DFT results

| Compound | Case | Functional | Remark | Principal ¹³C hyperfine value (smallest in size) [MHz] | Principal ¹³C hyperfine value (middle in size) [MHz] | Principal ¹³C hyperfine value (largest in size) [MHz] | Core-polarization part of the isotropic ¹³C hyperfine coupling [MHz] |
|---|---|---|---|---|---|---|---|
| 4H-SiC | native C interstitial neighboring substitutional B on the C site, 4H polytype, charge 0, spin 1/2, on the quasi-cubic site of C, about Cs symmetry, nucleus: C with 4 Si at 1.88 to 1.91 Å, 2.99 Å from the atom with the most spin | HSE | this charge is never the stable one | 10.8 | 11.0 | 14.1 | -0.08 |